First-principles data

Formula  Case  Method  Remark  Energy of the initial state with respect to a lone neutral passivated site and a free HF molecule [eV]  Transition-state energy ETS referenced to the isolated neutral passivated dangling bond and HF(g) [eV]  EFS relative to isolated neutral passivated site + HF(g) [eV]  Reaction energy from isolated reactants to isolated products [eV]
Si3≡Si• dangling bond near the HfO₂/Si(001) interface  0.7 Å into the Si from interface 2, the lower (001) face of Si against HfO2, total charge 0, reaction: Si-H + HF → Si-F + H2  r²SCAN  one path at one site in one model; not checked against measurements  -0.59  0.96  -1.35  -1.38